- cubic Mg$_3$Au$_4$Sn [Im$\bar{3}$m], Ga on the Sn site (GaSn), 1 out of 4: HSE06 hybrid DFT ΔE$_{sub}$ -0.49 eV
- Cu2ZnGeTe4 [I-4], Ta substituting for Cu (site 2 of 2), 1 in 8: DFT-LDA (remark: doubtful: it includes the strain energy of another functional's geometry) ΔE$_{sub}$ 2.12 eV
- tetragonal LaYRu$_2$Si$_2$ [P4mm], Zr on the Y site (ZrY), 1 out of 4: PET-OMat-S (machine-learned potential) ΔE$_{sub}$ 0.49 eV
- monoclinic Cd$_5$ZnS$_3$Te$_3$ [Cm], In on the Cd site (InCd) (site 2 of 5), 1 out of 15: HSE06 hybrid DFT (remark: doubtful) ΔE$_{sub}$ 1.22 eV
- tetragonal PdAu$_2$In [I$\bar{4}$m2], Mg on the In site (MgIn), 1 out of 8: r2SCAN+SOC ΔE$_{sub}$ -0.87 eV
- MnCoGe [P63/mmc], Ru substituting for Co, 1 in 12: DFT (PBEsol) ΔE$_{sub}$ 0.44 eV
- tetragonal Sc$_2$RuZn$_2$ [I4/mmm], Mg on the Zn site (MgZn), 1 out of 10: DFT (PBEsol) ΔE$_{sub}$ 0.30 eV
- La2Ni3CuAs4 [P-4m2], Li substituting for Cu, 1 in 4: r2SCAN meta-GGA ΔE$_{sub}$ -0.87 eV
- tau-MnAl [P4/mmm], Lu substituting for Mn, 1 in 16: r2SCAN meta-GGA ΔE$_{sub}$ 1.12 eV
- monoclinic Mg$_6$Pt$_5$Au [P2/m], Ag on the Mg site (AgMg) (next to 2 Au, 4 Mg and 6 Pt), 1 out of 12: r2SCAN meta-GGA ΔE$_{sub}$ 1.39 eV
- Cd2ZnSe3 [P31m], As substituting for Se (next to 3 Cd and 1 Zn), 1 in 18: DFT (PBEsol) ΔE$_{sub}$ 2.00 eV
- α-diplatinum silicide, Cu on the Si site (CuSi), 1 out of 8: r2SCAN-L (remark: doubtful: it includes the strain energy of another functional's geometry) ΔE$_{sub}$ 1.27 eV